Relaxed structures from a DFT study of S on P's site at the In core of the 30° Shockley partial in InP (F-43m)

They can include metastable forms and reference structures, such as a clean host or a free molecule. Learned potentials proposed many of the starting structures, and made any amorphous part.

The defect in the dipole's cell (In288P287S), relaxed in r2SCAN:
576
Lattice="22.3452 -20.4671 0.9988 21.172 20.4671 -0.9253 0 0 16.707" pbc="T T T"
P 13.005 9.791 -0.406
In 27.539 7.225 -0.252
P 27.512 9.777 -0.256
In 15.434 10.63 -0.275
In 29.904 10.646 -0.34
P 17.895 6.387 -0.227
P 25.14 6.373 -0.196
In 20.312 7.226 -0.192
P 20.285 9.781 -0.206
In 22.696 10.628 -0.201
P 15.466 13.194 -0.249
P 22.7 13.184 -0.161
In 17.891 14.039 -0.17
In 25.104 14.036 -0.196
In 25.213 3.819 -0.136
P 17.966 16.598 -0.075
P 25.131 16.59 -0.111
In 20.39 17.467 -0.053
In 15.859 0.442 0.035
In 22.938 0.412 0.023
P 13.521 -0.48 0.141
In 27.996 -2.986 0.236
In 13.549 -3.033 0.294
P 30.529 -7.227 0.391
P 32.978 -3.742 0.372
In 11.177 -6.564 0.485
In 32.949 -6.326 0.485
P 11.227 -4.051 0.496
P 8.738 -7.282 0.622
In 6.348 -3.005 0.742
In 35.419 -2.939 0.855
P 6.394 -0.443 0.876
In 4.06 0.469 0.997
P 42.961 -0.441 1.102
In 40.568 0.42 1.171
P 4.404 3.003 1.246
P 35.623 -0.404 1.29
In 6.859 3.833 1.307
P 6.921 6.39 1.42
In 35.933 3.901 1.529
P 9.975 -0.638 1.638
P 35.974 6.444 1.563
In 9.36 7.206 1.617
P 11.892 2.922 1.718
P 33.537 3.106 1.679
In 31.139 7.292 1.71
P 31.133 9.833 1.728
In 11.795 10.671 1.665
In 14.302 3.825 1.845
P 14.244 6.383 1.763
P 28.762 6.386 1.825
P 16.653 9.786 1.824
In 26.309 10.628 1.841
In 28.819 3.828 1.893
P 21.524 6.375 1.904
In 16.668 7.228 1.851
In 23.933 7.223 1.894
P 23.904 9.779 1.884
In 19.073 10.631 1.882
P 19.092 13.189 1.921
P 26.306 13.183 1.877
In 21.507 14.043 1.938
P 31.263 -0.462 1.986
P 19.185 2.975 1.954
P 26.427 2.967 1.954
In 21.596 3.821 1.969
P 21.567 16.601 2.032
In 23.978 17.468 2.004
P 24.174 -0.444 2.109
In 12.245 0.412 2.144
In 19.347 0.426 2.134
In 26.572 0.412 2.074
In 21.931 -16.62 2.248
P 16.948 -0.428 2.185
P 19.519 -17.485 2.294
P 22.003 -14.062 2.334
In 24.421 -13.212 2.34
In 21.997 -6.392 2.339
P 21.929 -3.838 2.262
In 17.103 -2.98 2.299
In 24.342 -2.995 2.27
In 33.509 0.638 2.339
In 17.209 -13.186 2.4
P 24.444 -10.653 2.371
P 17.204 -10.636 2.426
In 19.614 -9.791 2.376
In 26.866 -9.809 2.416
P 19.585 -7.237 2.357
P 26.855 -7.25 2.385
In 14.754 -6.402 2.448
P 14.71 -3.848 2.408
P 29.23 -3.842 2.358
In 31.65 -2.965 2.397
In 29.277 -6.401 2.461
In 9.964 -3.101 2.481
P 31.727 -10.684 2.56
In 12.376 -9.814 2.569
P 12.358 -7.267 2.609
P 34.163 -7.219 2.6
In 7.532 -6.434 2.719
In 36.599 -6.404 2.83
P 7.561 -3.885 2.779
In 7.825 0.429 2.807
P 36.661 -3.843 2.924
In 39.108 -3.014 3.021
P 2.974 -0.44 3.104
P 39.372 -0.463 3.241
In 0.586 0.434 3.164
In 36.984 0.368 3.357
P 8.133 2.93 3.378
P 37.099 2.956 3.57
In 10.592 3.725 3.747
P 10.584 6.31 3.727
In 34.774 7.277 3.668
In 32.375 3.981 3.798
P 32.348 6.509 3.791
In 13 7.212 3.834
P 13.006 9.787 3.772
In 29.924 10.659 3.831
In 27.553 7.238 3.918
P 27.525 9.791 3.918
In 15.43 10.635 3.903
P 15.456 13.199 3.931
P 15.527 2.971 3.971
P 30.036 2.963 3.96
In 17.954 3.817 4.027
In 25.217 3.822 4.037
P 17.888 6.374 3.952
P 25.152 6.378 3.978
In 20.306 7.221 3.987
P 20.287 9.779 3.97
In 22.7 10.632 3.976
P 22.716 13.191 4.015
In 17.881 14.038 4.012
In 25.124 14.051 3.981
In 30.117 0.382 4.111
P 22.818 2.969 4.063
P 17.946 16.597 4.115
P 25.192 16.612 4.063
In 20.367 17.462 4.129
P 27.73 -0.455 4.198
P 20.583 -0.438 4.208
In 15.66 0.426 4.236
In 22.976 0.417 4.19
P 23.125 -17.475 4.334
In 25.548 -16.613 4.34
In 20.721 -2.989 4.346
In 18.319 -16.627 4.397
P 25.627 -14.056 4.433
In 20.8 -13.207 4.429
P 23.208 -7.244 4.435
In 18.38 -6.393 4.449
P 18.319 -3.84 4.38
P 25.562 -3.849 4.378
In 27.981 -3 4.42
P 13.222 -0.435 4.369
P 18.391 -14.065 4.473
In 28.054 -13.21 4.5
P 20.813 -10.649 4.462
P 28.09 -10.647 4.516
In 16.005 -9.795 4.527
In 23.229 -9.801 4.456
P 15.977 -7.246 4.519
In 25.627 -6.405 4.462
P 32.99 -3.732 4.544
In 13.477 -2.984 4.475
P 13.604 -10.651 4.622
In 30.519 -9.798 4.629
P 30.533 -7.224 4.568
In 11.114 -6.356 4.671
In 32.953 -6.318 4.66
P 11.06 -3.767 4.69
P 8.734 -7.258 4.796
In 6.435 -2.999 4.91
In 35.456 -2.977 5.022
P 6.738 -0.44 5.001
In 4.294 0.428 5.138
In 33.594 0.65 5.137
P 42.882 -0.445 5.294
In 40.495 0.425 5.374
P 4.441 2.983 5.412
P 35.837 -0.474 5.487
In 6.882 3.816 5.463
P 6.932 6.379 5.583
In 35.956 3.901 5.672
P 35.982 6.447 5.738
In 9.364 7.206 5.785
In 11.794 10.672 5.839
P 11.841 2.886 5.925
P 33.569 3.105 5.854
P 14.23 6.36 5.945
In 31.137 7.3 5.896
P 31.13 9.84 5.91
In 14.272 3.795 6.034
In 28.812 3.832 6.027
P 28.758 6.389 5.999
In 16.656 7.216 6.027
P 16.649 9.778 5.998
In 26.31 10.62 6.017
P 19.194 2.975 6.128
P 26.421 2.968 6.13
In 21.605 3.82 6.145
P 21.529 6.374 6.079
In 23.938 7.22 6.067
P 23.904 9.775 6.06
In 19.07 10.624 6.056
P 19.096 13.184 6.093
P 26.3 13.173 6.06
In 21.51 14.042 6.108
P 31.471 -0.384 6.182
P 21.576 16.601 6.195
In 23.985 17.477 6.16
P 16.969 -0.436 6.281
P 24.15 -0.447 6.303
In 19.363 0.425 6.269
In 26.537 0.413 6.272
In 21.924 -16.615 6.429
P 21.925 -3.839 6.449
P 19.512 -17.482 6.474
P 22.001 -14.058 6.512
In 24.417 -13.199 6.519
P 24.446 -10.642 6.547
P 19.583 -7.236 6.542
In 21.995 -6.394 6.521
P 14.711 -3.856 6.535
P 29.258 -3.817 6.529
In 17.102 -2.987 6.455
In 24.337 -2.997 6.452
In 17.213 -13.183 6.573
P 17.206 -10.633 6.611
In 19.615 -9.79 6.556
In 26.87 -9.799 6.596
P 26.866 -7.237 6.561
In 14.76 -6.408 6.605
In 29.29 -6.382 6.636
In 31.679 -2.913 6.568
In 12.1 0.401 6.564
P 31.728 -10.685 6.735
In 12.375 -9.818 6.701
P 12.361 -7.273 6.698
P 34.161 -7.219 6.777
In 7.528 -6.453 6.908
In 9.927 -3.098 6.918
In 36.595 -6.406 7.019
P 7.53 -3.907 7.001
P 36.647 -3.846 7.129
In 39.087 -2.999 7.209
P 3.005 -0.427 7.192
In 7.682 0.448 7.233
In 0.611 0.435 7.28
P 39.309 -0.444 7.464
In 36.922 0.451 7.603
P 8.088 2.967 7.58
P 9.931 -0.628 7.746
P 37.103 3.007 7.753
In 34.764 7.292 7.831
In 10.561 3.745 7.941
In 32.356 3.917 7.931
P 10.574 6.325 7.907
P 13.005 9.791 7.948
P 32.356 6.465 7.959
In 12.996 7.217 8.01
In 29.909 10.64 8.013
P 15.557 2.975 8.143
P 30.002 3 8.128
P 17.895 6.387 8.126
In 27.549 7.218 8.097
P 20.285 9.781 8.147
P 27.516 9.773 8.098
In 15.434 10.63 8.079
P 15.466 13.194 8.107
In 30.174 0.45 8.208
P 22.817 2.966 8.246
In 17.969 3.835 8.198
In 25.222 3.818 8.219
P 25.146 6.372 8.159
In 20.313 7.226 8.161
In 22.697 10.628 8.151
P 22.7 13.184 8.192
In 17.892 14.039 8.183
In 25.105 14.035 8.156
P 25.132 16.59 8.242
P 27.786 -0.437 8.344
P 17.967 16.598 8.278
In 20.391 17.467 8.3
P 20.537 -0.433 8.393
In 15.858 0.442 8.388
In 22.94 0.413 8.377
P 23.134 -17.475 8.503
In 25.559 -16.615 8.5
In 20.703 -2.984 8.524
P 13.521 -0.48 8.494
In 18.336 -16.615 8.579
P 25.631 -14.058 8.599
In 20.806 -13.203 8.608
P 20.821 -10.645 8.639
In 23.235 -9.797 8.635
P 23.217 -7.24 8.612
In 18.366 -6.387 8.627
In 25.635 -6.396 8.637
P 18.296 -3.832 8.559
P 25.577 -3.839 8.552
In 13.549 -3.033 8.648
In 27.995 -2.985 8.587
P 18.396 -14.057 8.65
In 28.061 -13.222 8.667
P 28.091 -10.656 8.69
In 15.989 -9.789 8.702
P 15.957 -7.235 8.699
P 30.528 -7.228 8.745
P 32.974 -3.743 8.72
P 13.577 -10.623 8.798
In 30.518 -9.803 8.804
In 11.177 -6.565 8.838
In 32.948 -6.327 8.837
P 11.227 -4.051 8.85
P 8.74 -7.287 8.976
In 6.348 -3.006 9.094
In 35.411 -2.939 9.203
P 6.394 -0.443 9.229
In 4.061 0.469 9.35
P 42.962 -0.441 9.456
In 40.57 0.422 9.52
P 35.622 -0.398 9.638
P 4.405 3.004 9.6
In 6.859 3.833 9.661
P 6.921 6.391 9.774
In 35.947 3.907 9.852
P 35.976 6.449 9.902
P 9.975 -0.638 9.992
P 33.538 3.142 10.025
In 9.361 7.207 9.971
In 11.795 10.673 10.019
P 11.892 2.922 10.072
P 14.244 6.383 10.117
In 31.145 7.288 10.055
P 31.135 9.83 10.088
In 14.302 3.825 10.198
In 28.827 3.827 10.238
P 28.766 6.385 10.184
In 16.668 7.227 10.204
In 23.933 7.224 10.245
P 16.654 9.786 10.178
P 23.904 9.779 10.236
In 19.074 10.631 10.234
In 26.309 10.628 10.191
P 26.306 13.182 10.23
P 31.266 -0.456 10.335
P 19.185 2.975 10.307
P 26.435 2.967 10.314
In 21.596 3.821 10.321
P 21.524 6.376 10.257
P 19.093 13.19 10.274
In 21.507 14.043 10.29
In 26.575 0.412 10.424
P 21.568 16.601 10.385
In 23.979 17.468 10.356
P 16.947 -0.427 10.538
P 24.177 -0.442 10.463
In 12.245 0.412 10.498
In 19.347 0.426 10.487
In 21.936 -16.619 10.605
P 21.93 -3.837 10.616
In 24.343 -2.994 10.624
In 33.502 0.677 10.617
P 19.524 -17.484 10.652
P 22.005 -14.061 10.689
In 17.212 -13.183 10.746
In 24.423 -13.21 10.695
P 24.445 -10.651 10.725
In 19.615 -9.789 10.728
P 19.586 -7.236 10.711
P 26.857 -7.247 10.738
In 21.998 -6.391 10.692
P 29.232 -3.838 10.71
In 17.103 -2.98 10.652
In 31.653 -2.963 10.746
P 17.205 -10.633 10.778
In 26.867 -9.807 10.77
In 14.754 -6.402 10.8
In 29.279 -6.398 10.813
P 14.71 -3.848 10.762
In 9.964 -3.101 10.834
P 31.727 -10.683 10.915
In 12.376 -9.813 10.917
P 12.358 -7.267 10.963
P 34.164 -7.216 10.954
In 7.533 -6.435 11.07
P 7.561 -3.885 11.132
In 36.598 -6.4 11.183
In 7.825 0.43 11.161
P 36.658 -3.835 11.276
In 39.11 -3.016 11.372
P 2.974 -0.439 11.458
In 0.587 0.435 11.517
P 39.374 -0.463 11.593
In 36.987 0.356 11.706
P 8.133 2.93 11.732
P 37.087 2.948 11.909
In 34.784 7.282 12.001
In 10.592 3.725 12.1
In 32.33 4.007 12.078
P 10.584 6.31 12.081
P 13.006 9.788 12.126
P 32.356 6.517 12.161
In 13 7.213 12.187
In 29.921 10.663 12.183
P 15.527 2.971 12.324
P 30.038 2.955 12.332
P 17.887 6.374 12.305
P 25.149 6.379 12.331
In 20.305 7.222 12.34
In 27.547 7.243 12.265
P 20.287 9.779 12.323
P 27.523 9.795 12.272
In 15.431 10.636 12.256
In 22.699 10.633 12.328
P 15.456 13.201 12.283
In 25.124 14.051 12.333
P 22.815 2.969 12.416
In 17.953 3.817 12.38
In 25.213 3.824 12.388
P 22.716 13.192 12.368
In 17.882 14.038 12.365
P 25.192 16.612 12.416
In 22.975 0.417 12.542
In 30.121 0.369 12.467
P 17.946 16.597 12.468
In 20.367 17.461 12.482
P 27.732 -0.454 12.552
P 20.583 -0.438 12.561
In 15.659 0.426 12.589
P 23.127 -17.474 12.691
In 18.321 -16.626 12.749
In 25.551 -16.612 12.695
P 18.319 -3.841 12.734
P 25.564 -3.847 12.732
In 20.72 -2.99 12.7
P 13.221 -0.435 12.722
P 18.386 -14.065 12.824
P 25.628 -14.055 12.788
In 20.8 -13.208 12.783
P 20.812 -10.649 12.815
In 23.229 -9.801 12.81
P 23.209 -7.243 12.789
In 18.38 -6.393 12.802
In 25.629 -6.404 12.816
In 13.477 -2.984 12.829
In 27.983 -2.999 12.775
In 28.055 -13.209 12.854
P 28.091 -10.645 12.87
In 16.006 -9.795 12.877
P 15.977 -7.247 12.872
P 30.533 -7.22 12.921
P 32.989 -3.726 12.899
P 13.603 -10.65 12.974
In 30.52 -9.796 12.983
In 11.114 -6.356 13.025
In 32.954 -6.316 13.014
P 11.06 -3.767 13.044
P 8.733 -7.255 13.15
In 6.435 -2.999 13.263
In 35.454 -2.975 13.377
P 6.738 -0.44 13.354
In 33.584 0.61 13.415
In 4.294 0.428 13.492
P 42.882 -0.445 13.647
In 40.495 0.426 13.727
P 35.836 -0.459 13.844
P 4.443 2.983 13.766
In 6.883 3.817 13.817
P 6.933 6.38 13.937
In 36.033 3.919 14.019
P 35.962 6.448 14.09
In 9.365 7.206 14.139
S 33.562 3.151 14.209
In 31.119 7.311 14.25
In 11.795 10.673 14.193
P 11.841 2.886 14.279
P 14.23 6.36 14.298
P 31.128 9.847 14.264
In 14.272 3.795 14.387
In 28.796 3.846 14.382
P 21.526 6.375 14.432
P 28.748 6.398 14.352
In 16.656 7.216 14.38
In 23.934 7.222 14.42
P 16.649 9.778 14.351
P 23.902 9.776 14.413
In 19.071 10.625 14.409
In 26.306 10.623 14.369
P 19.096 13.184 14.446
P 26.299 13.175 14.413
P 31.482 -0.359 14.548
P 19.191 2.974 14.481
P 26.414 2.968 14.482
In 21.601 3.82 14.497
In 21.51 14.042 14.461
P 21.575 16.601 14.549
In 23.985 17.477 14.514
P 16.968 -0.437 14.635
In 19.362 0.425 14.622
In 26.535 0.413 14.626
P 24.148 -0.448 14.655
P 19.506 -17.482 14.828
In 21.922 -16.615 14.783
P 21.925 -3.841 14.803
In 17.102 -2.988 14.808
In 24.337 -2.998 14.806
P 21.999 -14.057 14.866
In 17.212 -13.19 14.926
In 24.416 -13.198 14.873
P 24.447 -10.64 14.901
In 19.612 -9.794 14.909
In 26.871 -9.795 14.95
P 19.581 -7.24 14.896
P 26.87 -7.232 14.915
In 21.994 -6.396 14.874
P 14.71 -3.857 14.888
P 29.268 -3.805 14.884
In 31.692 -2.902 14.93
In 12.101 0.402 14.918
P 17.2 -10.639 14.964
In 14.759 -6.409 14.958
In 29.295 -6.374 14.99
P 31.728 -10.684 15.088
In 12.375 -9.819 15.055
P 12.36 -7.274 15.052
P 34.161 -7.217 15.13
In 7.526 -6.449 15.26
In 9.927 -3.098 15.272
In 36.595 -6.404 15.37
P 7.529 -3.904 15.354
P 36.647 -3.842 15.482
P 3.005 -0.428 15.545
In 39.089 -3 15.563
In 0.61 0.435 15.634
In 7.681 0.448 15.587
P 39.309 -0.444 15.816
P 8.089 2.967 15.934
In 36.921 0.437 15.974
P 9.931 -0.628 16.1
P 37.078 2.999 16.117
In 34.773 7.295 16.205
In 10.562 3.745 16.295
P 10.575 6.324 16.26
P 32.357 6.478 16.302
In 32.312 3.952 16.386
In 12.996 7.217 16.364
P 15.556 2.975 16.497
P 29.986 2.991 16.47
In 30.17 0.441 16.583
P 22.811 2.965 16.597
In 17.968 3.835 16.552
P 20.535 -0.434 16.746
P 27.781 -0.438 16.697
P 23.133 -17.476 16.855
In 18.326 -16.618 16.932
In 25.559 -16.615 16.853
P 18.295 -3.833 16.912
P 25.577 -3.839 16.906
In 20.702 -2.985 16.877
P 18.389 -14.06 17.006
P 25.63 -14.058 16.952
In 20.801 -13.205 16.962
In 28.061 -13.222 17.02
P 28.091 -10.656 17.044
P 20.818 -10.648 16.993
In 23.233 -9.799 16.989
P 23.216 -7.241 16.965
In 18.365 -6.388 16.981
In 25.635 -6.397 16.991
In 15.99 -9.79 17.058
P 15.956 -7.237 17.053
P 13.576 -10.624 17.152
In 30.518 -9.803 17.158
